Task: estimate the DFT (PBEsol) result for Hf adatom at a close-packed Ta(110) step.
Answer: distance to the nearest Ta atom (at the step's foot) 2.73 Å, Bader charge (at the step's foot) 0.42 e and magnitude of its Hirshfeld spin moment (at the step's foot) 0.00 μB